Simulation summary

Formula  Symmetry  Functional  Remark  Mean electron mass [m_e]
triclinic BaAu2SiTe3Se  P1  DFT-r2SCAN  -  0.42
CsRbCa2Sb2  P4mm  DFT-HSE06  -  0.23
Cs2KLa3Te5Se  P1  DFT-r2SCAN  doubtful  0.63
Cd4MgSeTe4  I-4m2  DFT (LDA)  -  0.08
cubic perovskite barium metasilicate  -  SCAN  -  0.25
Zn4SeTe3  Amm2  TASK  -  0.18
MgPb2S2Se  Immm  DFT (LDA)  doubtful: the gap is so narrow that the bands may be inverted  0.21
monoclinic Zn2Ge2PAs3  C2  PBEsol+SOC  -  0.03
monoclinic Sn5SiAs6  Cm  r2SCAN+D3(BJ)  -  0.12
Lu4SiGe3O14  R-3m  DFT-PBEsol  -  0.34
tetragonal Mg2ZnCdS4  I-4  r2SCAN+D3(BJ)  -  0.24
tetragonal AgGaSiSe4  I-4  DFT-PBEsol  -  0.17
Ga2SnI6  R3  r2SCAN+D3(BJ)  doubtful  0.88
cubic LiCa4Ga3N6  Im-3m  SCAN+rVV10  -  0.28
monoclinic Na2Li2TiO4  C2/m  DFT (LDA)  doubtful  1.68
tetragonal MgCu2SiS4  I-42m  DFT-PBEsol  -  0.23
orthorhombic HfTi2Fe3Al6  Imm2  DFT-PBEsol  doubtful  3.06
orthorhombic Cs3InP2  Ibam  HLE17  -  0.31
cubic gallium(III) arsenate (GaAsO4)  F-43m  DFT-PBEsol  -  0.33
cubic NaAg3TiS4  P-43m  MVS  -  1.93
rhombohedral AgIrS2  R-3m  DFT-r2SCAN  -  0.32
YAlF6  Fm-3m  DFT-PBEsol  -  0.61
tetragonal MgNa2SnTe4  I-4  DFT-PBEsol  -  0.67
monoclinic Al5NPAs3  Cm  DFT-HSE06  -  0.45
triclinic SnSi3O8  P1  DFT-PBEsol  -  0.83
tetragonal barium tin tetrafluoride (BaSnF4)  P4/mmm  DFT-HSE06  -  0.52
trigonal RbHgGaF6  P312  N12  -  0.86
hexagonal KBrCl2  P6_3/mmc  DFT-PBEsol  -  1.10
rhombohedral BaB2GeO6  R-3  DFT-PBEsol  -  1.29
orthorhombic ZrTaO4F  P222_1  TM  -  1.64
tetragonal NaLiAg2HfS4  P-42m  AM05  -  0.47
monoclinic Zn3AsCl3  Pm  WC  -  0.22